Crystal; Case; Functional; Remark; Result
amorphous In-Zn mixed oxide with a molar In-to-Zn ratio of 2:1; metal with the most spin at an O vacancy (charge +1); LAK on r2SCAN geometries; "not checked against measurements; a learned potential made the glass; the isotropic part lacks core polarization; such forms are almost never the stable ones; most sites may ionize in a larger cell; some sites aren't minima in HSE06"; "isotropic ¹¹⁵In hyperfine coupling (mean over 11 sites where that is In) 3544 MHz; isotropic ¹¹⁵In hyperfine coupling (lowest of 11 sites where that is In) 2076 MHz; isotropic ¹¹⁵In hyperfine coupling (highest of 11 sites where that is In) 4408 MHz; scatter (1σ) of the isotropic ¹¹⁵In hyperfine coupling (over 11 sites where that is In) 877 MHz; isotropic ¹¹⁵In hyperfine coupling (mean over the 4 sites where it's bonded to 3 O) 4142 MHz; isotropic ¹¹⁵In hyperfine coupling (mean over the 7 sites where it's bonded to 4 O) 3202 MHz"
amorphous In-Ga-Zn oxide (In:Ga:Zn = 10:1:1); "Zn atom (neighbours O at 2.01, 2.04, 2.05, 2.17 and 2.18 Å; nearest metal In at 2.98 Å), defect-free, quenched sample 2"; r²SCAN; "not checked against measurements; a learned potential made the glass"; initial-state Zn 1s binding-energy shift (relative to its element's mean in the defect-free film) 0.10 eV
reaction Al(C2H5)2(Cp)* → Al(C2H5)(Cp)* + C2H5* on Al/Rh-terminated RhAl(110); -; harmonic transition-state theory on RPBE//rev-vdW-DF2; -; "log10 of the forward rate constant in s⁻¹ (200 °C) 10.8; log10 of the forward rate constant in s⁻¹ (300 °C) 11.2; log10 of the forward rate constant in s⁻¹ (400 °C) 11.4; log10 of the backward rate constant in s⁻¹ (300 °C, per site at unit coverages) 6.7; log10 of the reaction probability per collision from the gas (300 °C) -5.8"
Al2O3 on SiO2 (both amorphous); "O atom (bonded to 1 H at 1.00 Å and 2 Al at 1.77 to 1.80 Å; bonded to the added H; 1.2 Å into the amorphous Al2O3 from the interface) at interstitial H (charge +1; 0.4 Å into the amorphous Al2O3 from the interface) in a stack"; PBEsol ΔSCF on HSE06 geometries; "atoms' shifts narrowly missed their lab check; one small model of the interface"; "core-level O 1s binding-energy shift (relative to the mean line inside the amorphous Al2O3 without the defect) 2.47 eV; initial-state part of the O 1s shift (relative to the mean line inside the amorphous Al2O3 without the defect) 2.01 eV; final-state (screening) part of the O 1s shift (relative to the mean line inside the amorphous Al2O3 without the defect) 0.46 eV"